First-principles data

compound & space group & system & theory & remark & result \\
\hline
chalcopyrite MgGeSb2 & - & evaluated at temperature T = 600 K & r²SCAN+rVV10 & - & κL 3.4 W/m-K; isotopically pure κph 3.5 W/m-K; κL at 100 nm grain size 2.0 W/m-K; lattice thermal diffusivity 2.6 mm²/s; volumetric specific heat at constant volume 1.31 MJ/(m³ K); mode-heat-capacity-weighted average anharmonic linewidth as a percentage of frequency 2.3 \\
tetragonal ScCaS2F & P4/nmm & evaluated at temperature T = 600 K & r²SCAN & - & κL 3.3 W/m-K; isotopically pure κph 3.3 W/m-K; κL at 100 nm grain size 2.8 W/m-K; lattice thermal diffusivity 1.5 mm²/s; volumetric specific heat at constant volume 2.17 MJ/(m³ K); mode-heat-capacity-weighted average anharmonic linewidth as a percentage of frequency 4.3 \\
PbFCl-type SmOCl & - & evaluated at temperature T = 600 K & r²SCAN & - & lattice thermal conductivity (κl) along [100] 3.9 W/m-K; lattice thermal conductivity along [010] 3.9 W/m-K; phonon thermal conductivity parallel to c 0.98 W/m-K \\
half-Heusler TiPtGe & F-43m & at 600 K & r²SCAN & - & κL 13 W/m-K; isotopically pure κph 13 W/m-K; κL at 100 nm grain size 7.2 W/m-K; lattice thermal diffusivity 5.5 mm²/s; volumetric specific heat at constant volume 2.32 MJ/(m³ K); mode-heat-capacity-weighted average anharmonic linewidth as a percentage of frequency 0.90 \\
hexagonal MoSi2 & - & evaluated at temperature T = 600 K & r²SCAN & - & lattice thermal conductivity (κl) along [100] 7.9 W/m-K; lattice thermal conductivity along [010] 7.9 W/m-K; phonon thermal conductivity parallel to c 13 W/m-K \\
orthorhombic YbAl2S4 (ytterbium aluminum sulfide) & Cccm & evaluated at temperature T = 300 K & r²SCAN & - & lattice thermal conductivity (κl) along [100] 5.6 W/m-K; lattice thermal conductivity along [010] 1.6 W/m-K; phonon thermal conductivity parallel to c 1.6 W/m-K \\
tetragonal Sr2HfO4 (strontium hafnium oxide) & P42/ncm & evaluated at temperature T = 300 K & r²SCAN & - & κL 2.3 W/m-K; isotopically pure κph 2.3 W/m-K; κL at 100 nm grain size 2.0 W/m-K; lattice thermal diffusivity 1.0 mm²/s; volumetric specific heat at constant volume 2.29 MJ/(m³ K); mode-heat-capacity-weighted average anharmonic linewidth as a percentage of frequency 4.8 \\
monoclinic BaSb2S4 & P21/c & evaluated at temperature T = 300 K & r²SCAN+rVV10 & - & κL 0.67 W/m-K; isotopically pure κph 0.67 W/m-K; κL at 100 nm grain size 0.58 W/m-K; lattice thermal diffusivity 0.46 mm²/s; volumetric specific heat at constant volume 1.46 MJ/(m³ K); mode-heat-capacity-weighted average anharmonic linewidth as a percentage of frequency 4.2 \\
Ca2Mo3O8 & P-1 & at 300 K & r²SCAN+U & - & lattice thermal conductivity (κl) along [100] 7.0 W/m-K; lattice thermal conductivity along [010] 9.7 W/m-K; phonon thermal conductivity parallel to c 6.9 W/m-K \\
monoclinic VLiP2O7 & P21 & evaluated at temperature T = 600 K & r²SCAN+U & - & lattice thermal conductivity (κl) along [100] 3.0 W/m-K; lattice thermal conductivity along [010] 2.8 W/m-K; phonon thermal conductivity parallel to c 2.6 W/m-K \\
ZrRuI6 & P31m & at 300 K & r²SCAN+rVV10 & - & κL 1.4 W/m-K; isotopically pure κph 1.4 W/m-K; κL at 100 nm grain size 1.1 W/m-K; lattice thermal diffusivity 1.3 mm²/s; volumetric specific heat at constant volume 1.12 MJ/(m³ K); mode-heat-capacity-weighted average anharmonic linewidth as a percentage of frequency 1.9 \\
CaBi2Te4 & R-3m & at 300 K & r²SCAN+rVV10 & - & κL 2.1 W/m-K; isotopically pure κph 2.1 W/m-K; κL at 100 nm grain size 1.5 W/m-K; lattice thermal diffusivity 1.8 mm²/s; volumetric specific heat at constant volume 1.18 MJ/(m³ K); mode-heat-capacity-weighted average anharmonic linewidth as a percentage of frequency 1.7 \\
orthorhombic SrY2S4 (strontium yttrium sulfide) & Pnma & evaluated at temperature T = 600 K & r²SCAN & - & lattice thermal conductivity (κl) along [100] 0.83 W/m-K; lattice thermal conductivity along [010] 2.0 W/m-K; phonon thermal conductivity parallel to c 1.1 W/m-K \\
rhombohedral MgIn4SnSe8 (magnesium indium tin selenide) & R3m & evaluated at temperature T = 300 K & r²SCAN+rVV10 & metallic, and in good metals electrons carry most of the heat; the lattice part leaves out scattering by electrons, so may be too high & lattice thermal conductivity (κl) along [100] 1.3 W/m-K; lattice thermal conductivity along [010] 1.3 W/m-K; phonon thermal conductivity parallel to c 1.3 W/m-K \\
cubic ZnSi64 (zinc silicide) & P-43m & evaluated at temperature T = 300 K & r²SCAN & - & κL 31 W/m-K; isotopically pure κph 32 W/m-K; κL at 100 nm grain size 13 W/m-K; lattice thermal diffusivity 19 mm²/s; volumetric specific heat at constant volume 1.66 MJ/(m³ K); mode-heat-capacity-weighted average anharmonic linewidth as a percentage of frequency 0.41 \\
orthorhombic Ca2HfO4 (calcium hafnium oxide) & Pbca & evaluated at temperature T = 600 K & r²SCAN & - & κL 2.8 W/m-K; isotopically pure κph 2.8 W/m-K; κL at 100 nm grain size 2.4 W/m-K; lattice thermal diffusivity 0.99 mm²/s; volumetric specific heat at constant volume 2.84 MJ/(m³ K); mode-heat-capacity-weighted average anharmonic linewidth as a percentage of frequency 4.7 \\
tetragonal CsYSe4 (cesium yttrium selenide) & P4/nbm & evaluated at temperature T = 600 K & r²SCAN+rVV10 & - & lattice thermal conductivity (κl) along [100] 1.0 W/m-K; lattice thermal conductivity along [010] 1.0 W/m-K; phonon thermal conductivity parallel to c 0.50 W/m-K \\
orthorhombic ordered CaSe0.8S0.2 & Immm & evaluated at temperature T = 600 K & r²SCAN+rVV10 & - & lattice thermal conductivity (κl) along [100] 5.8 W/m-K; lattice thermal conductivity along [010] 6.0 W/m-K; phonon thermal conductivity parallel to c 4.4 W/m-K \\
tetragonal Ba5Nd8Mn4O21 (barium neodymium manganese oxide) & I4/m & evaluated at temperature T = 300 K & r²SCAN+U & - & lattice thermal conductivity (κl) along [100] 0.92 W/m-K; lattice thermal conductivity along [010] 0.92 W/m-K; phonon thermal conductivity parallel to c 1.5 W/m-K \\
tetragonal GaCuGeS4 & I-4 & evaluated at temperature T = 600 K & r²SCAN & - & lattice thermal conductivity (κl) along [100] 4.5 W/m-K; lattice thermal conductivity along [010] 4.5 W/m-K; phonon thermal conductivity parallel to c 5.4 W/m-K \\
monoclinic Ca2HfSnN4 (calcium hafnium tin nitride) & P2/m & evaluated at temperature T = 300 K & r²SCAN & - & lattice thermal conductivity (κl) along [100] 7.8 W/m-K; lattice thermal conductivity along [010] 11 W/m-K; phonon thermal conductivity parallel to c 6.7 W/m-K \\
monoclinic MgCaLiSiN3 & C2/m & evaluated at temperature T = 600 K & r²SCAN & - & κL 3.2 W/m-K; isotopically pure κph 3.2 W/m-K; κL at 100 nm grain size 2.9 W/m-K; lattice thermal diffusivity 0.99 mm²/s; volumetric specific heat at constant volume 3.22 MJ/(m³ K); mode-heat-capacity-weighted average anharmonic linewidth as a percentage of frequency 5.1 \\
orthorhombic BiCu2O6As & Pnma & evaluated at temperature T = 300 K & r²SCAN & - & κL 2.9 W/m-K; isotopically pure κph 2.9 W/m-K; κL at 100 nm grain size 2.3 W/m-K; lattice thermal diffusivity 1.1 mm²/s; volumetric specific heat at constant volume 2.58 MJ/(m³ K); mode-heat-capacity-weighted average anharmonic linewidth as a percentage of frequency 1.9 \\
rhombohedral AlZnPSe & R3m & evaluated at temperature T = 600 K & r²SCAN & - & lattice thermal conductivity (κl) along [100] 12 W/m-K; lattice thermal conductivity along [010] 12 W/m-K; phonon thermal conductivity parallel to c 8.9 W/m-K \\
orthorhombic MgAlCrS4 (magnesium aluminum chromium sulfide) & Imma & evaluated at temperature T = 300 K & r²SCAN & - & lattice thermal conductivity (κl) along [100] 13 W/m-K; lattice thermal conductivity along [010] 16 W/m-K; phonon thermal conductivity parallel to c 14 W/m-K \\
1T-HfSe2 & - & evaluated at temperature T = 300 K & r²SCAN+rVV10 & - & κL 8.4 W/m-K; isotopically pure κph 8.4 W/m-K; κL at 100 nm grain size 4.4 W/m-K; lattice thermal diffusivity 5.3 mm²/s; volumetric specific heat at constant volume 1.57 MJ/(m³ K); mode-heat-capacity-weighted average anharmonic linewidth as a percentage of frequency 2.8 \\
hexagonal SrAs2O6 & P63/mcm & evaluated at temperature T = 600 K & r²SCAN & - & κL 7.3 W/m-K; isotopically pure κph 7.3 W/m-K; κL at 100 nm grain size 5.6 W/m-K; lattice thermal diffusivity 2.4 mm²/s; volumetric specific heat at constant volume 3.00 MJ/(m³ K); mode-heat-capacity-weighted average anharmonic linewidth as a percentage of frequency 2.1 \\
ilmenite-type CdGeO3 & - & evaluated at temperature T = 300 K & r²SCAN & - & κL 8.8 W/m-K; isotopically pure κph 9.0 W/m-K; κL at 100 nm grain size 5.3 W/m-K; lattice thermal diffusivity 3.2 mm²/s; volumetric specific heat at constant volume 2.77 MJ/(m³ K); mode-heat-capacity-weighted average anharmonic linewidth as a percentage of frequency 1.8 \\
MnFeP4O12 & C2/c & at 300 K & r²SCAN+U & - & lattice thermal conductivity (κl) along [100] 1.0 W/m-K; lattice thermal conductivity along [010] 1.3 W/m-K; phonon thermal conductivity parallel to c 1.2 W/m-K \\
monoclinic Zn3As2O6 & P21/c & evaluated at temperature T = 600 K & r²SCAN & - & lattice thermal conductivity (κl) along [100] 0.89 W/m-K; lattice thermal conductivity along [010] 1.3 W/m-K; phonon thermal conductivity parallel to c 0.84 W/m-K \\
hexagonal Cs3Nb2Cl9 (cesium niobium chloride) & P63/mmc & evaluated at temperature T = 300 K & r²SCAN+rVV10 & - & lattice thermal conductivity (κl) along [100] 0.57 W/m-K; lattice thermal conductivity along [010] 0.57 W/m-K; phonon thermal conductivity parallel to c 0.56 W/m-K \\
ZnBeS2 & Cm & at 300 K & r²SCAN & - & κL 19 W/m-K; isotopically pure κph 20 W/m-K; κL at 100 nm grain size 7.5 W/m-K; lattice thermal diffusivity 9.6 mm²/s; volumetric specific heat at constant volume 2.02 MJ/(m³ K); mode-heat-capacity-weighted average anharmonic linewidth as a percentage of frequency 0.70 \\